{"formula": "Zr3TiSe8", "sg": "No. 38", "xc": "mBJ", "theoretical band gap [eV]": 0.92}